- Si3H8* on Si-precovered Ni-terminated δ-Ni2Si(100) (cell axes ordered b < a < c, 13.4 Si per nm²), 1.05 nm² cell: rev-vdW-DF2 (remark: this method missed its lab check on clean surfaces; an adsorbate has partly split; it may split as it lands; it binds differently on the clean surface) ΔE_ads relative to the clean surface (positive = weaker adsorption) 2.88 eV
- NH2 adsorbed on the (0001) face of ruthenium after preadsorption of 1.9 C5H4CH3 groups per nm², 1.59 nm² cell: RPBE//rev-vdW-DF2 (remark: the same calculation in rev-vdW-DF2 missed its lab check on clean surfaces; the clean surface's cell may differ in width) ΔE_ads relative to the clean surface (positive = weaker adsorption) 0.22 eV
- O2 on the (211) surface of rhodium precovered with 7.5 oxygen atoms per nm², 1.07 nm² cell: r2SCAN+rVV10//rev-vdW-DF2 (remark: the same calculation in rev-vdW-DF2 missed its lab check on clean surfaces; an adsorbed state may be short-lived; it may split as it lands; the slab's lower magnetic state isn't used) ΔE_ads relative to the clean surface (positive = weaker adsorption) 0.99 eV
- SiH3Cl adsorbed on Ni/Si-terminated NiSi(111) precovered with 0.6 iPr-dad per nm², 1.54 nm² cell, iPr-dad: 1,4-diisopropyl-1,4-diazabutadiene: RPBE//rev-vdW-DF2 (remark: the same calculation in rev-vdW-DF2 missed its lab check on clean surfaces; an adsorbed state may be short-lived; the clean surface's cell may differ in width) ΔE_ads relative to the clean surface (positive = weaker adsorption) -0.08 eV
- Ru(tmm)(CO)3 adsorbed on Al-terminated RuAl(100) precovered with 22.3 Ru per nm², 1.61 nm² cell, tmm: trimethylenemethane: r2SCAN+rVV10//rev-vdW-DF2 (remark: the same calculation in rev-vdW-DF2 missed its lab check on clean surfaces; an adsorbed state may be short-lived; it may split as it lands; the search may have missed a lower arrangement of the layer; it binds differently on the clean surface) ΔE_ads relative to the clean surface (positive = weaker adsorption) -4.04 eV
- N2 on the (111) surface of iridium precovered with 9.7 oxygen atoms per nm², 1.03 nm² cell: r2SCAN+rVV10//rev-vdW-DF2 (remark: the same calculation in rev-vdW-DF2 missed its lab check on clean surfaces; the search may have missed a lower arrangement of the layer; it binds differently on the clean surface) ΔE_ads relative to the clean surface (positive = weaker adsorption) 0.60 eV
- HCO adsorbed on Mo(110) precovered with 1.1 PhMe per nm², 1.75 nm² cell: optB88-vdW//rev-vdW-DF2 (remark: the same calculation in rev-vdW-DF2 missed its lab check on clean surfaces; the clean surface's cell may differ in width) ΔE_ads relative to the clean surface (positive = weaker adsorption) -0.01 eV
- Al(C2H5)3 adsorbed on Al-terminated Al3Ta(110) precovered with 17.2 Al per nm², 1.4 nm² cell: r2SCAN+rVV10//rev-vdW-DF2 (remark: the same calculation in rev-vdW-DF2 missed its lab check on clean surfaces; an adsorbed state may be short-lived; it may split as it lands) ΔE_ads relative to the clean surface (positive = weaker adsorption) 0.67 eV